transition-state theory on rev-vdW-DF2//r2SCAN+rVV10 run on methylated amorphous SiO2 (a model of SiOCH), with 2.8 Si-CH3 and 1.4 OH per nm², carrying the product of O-H* + Ru(EtCp)(NC4H4) → O-Ru(EtCp)* + pyrrole, reaction Ru(EtCp)* + H2 → RuH* + EtCpH, 1.45 nm² cell, gas at 10 Pa (remark: not checked against measurements; from a constrained structure, not a true saddle; one patch of a glass that a learned potential made; the adsorbed and transition states count from slightly different forms of the surface; the reference surface relaxed to a lower form; the slab may have a lower form; with estimated vibrations) finished: Arrhenius activation energy of the reaction from the adsorbed state at 250 °C = 0.98 eV, log10 of the surface reaction rate constant relative to the adsorbed state, k in s⁻¹, T = 250 °C = 3.6
transition-state theory on optB88-vdW//r2SCAN+rVV10 run on bare (111) face of copper, reaction Ru(EtCp)(dmpd) → Ru(dmpd)* + EtCp* (Ru(EtCp)(dmpd) = (2,4-dimethylpentadienyl)(ethylcyclopentadienyl)ruthenium) at a full inhibitor layer of aniline (bound by aniline → C6H6N* + ½ H2; 5.4 per nm²), 1.48 nm² slab cell, gas phase at 10 Pa (remark: not checked against measurements; a surface atom is drawn up, over an unknown barrier; from a constrained structure, not a true saddle; with estimated vibrations) finished: Arrhenius activation energy of the reaction from the adsorbed state at 250 °C = 2.90 eV, log10 of the surface reaction rate constant relative to the adsorbed state, k in s⁻¹, T = 250 °C = -14.3, base-10 logarithm of the reactive sticking coefficient, 250 °C = -27.9
transition-state theory on r2SCAN+rVV10 run on amorphous HfO₂ with 6.7 OH per 100 Å² of surface, reaction O-H* + ZnEt2 → O-ZnEt* + C2H6 (ZnEt2 = diethylzinc) at a full inhibitor layer of butanethiol (bound by BuSH + OH* → C4H9S* + H2O; 3.3 per nm²), 1.19 nm² slab cell, gas phase at 10 Pa (remark: not checked against measurements; one patch of a glass that a learned potential made; with estimated vibrations) finished: Arrhenius activation energy of the reaction from the adsorbed state at 250 °C = 0.39 eV, log₁₀ of the Arrhenius prefactor for the surface reaction starting from the adsorbed state, in s⁻¹, at 250 °C = 13.2, log10 of the surface reaction rate constant relative to the adsorbed state, k in s⁻¹, T = 250 °C = 9.5, log10 of the back-reaction rate constant in s⁻¹ at 250 °C = -0.7, base-10 logarithm of the reactive sticking coefficient, 250 °C = -2.5
transition-state theory on rev-vdW-DF2//r2SCAN+rVV10 run on pristine (100) surface of TiN, reaction MoCl5 → MoCl4* + Cl* at a full inhibitor layer of phenylphosphonic acid (bound by PhPO3H2 → PC6H6O3* + ½ H2; 4.5 per nm²), less one molecule per cell,, 1.78 nm² slab cell, gas phase at 10 Pa (remark: not checked against measurements; each molecule is taken to wait as the bound ion; from a constrained structure, not a true saddle; the adsorbed precursor is ionized, so this holds only at about one per cell; the top may be a constrained point on the way into the layer; with estimated vibrations) finished: Arrhenius activation energy of the reaction from the adsorbed state at 400 °C = 0.83 eV, log10 of the surface reaction rate constant relative to the adsorbed state, k in s⁻¹, T = 400 °C = 5.9, log10(r_fwd / s⁻¹) per site at 400 °C, reverse reaction neglected = 3.9